crystal; system; theory; remark; result
gaseous AlH(nBu); name: butylhydridoaluminium; r²SCAN-D4//ωB97X-D3(BJ); not checked against measurements; "IP_vert 7.05 eV; vertical electron affinity (VEA) 0.40 eV; adiabatic EA 0.81 eV; vertical electron detachment energy of the anion 1.09 eV"
TiN (100), bare; "reaction [C6H6N]* + MoOF4 → F* + [C6H6N]MoOF3* at a full inhibitor layer of aniline (bound by aniline → C6H6N* + ½ H2; 4.5 per nm²), lateral cell area: 1.78 nm²"; rev-vdW-DF2//r²SCAN+rVV10; "not checked against measurements; other bonds change too"; overall energy change of reaction from isolated reactants to isolated products 0.27 eV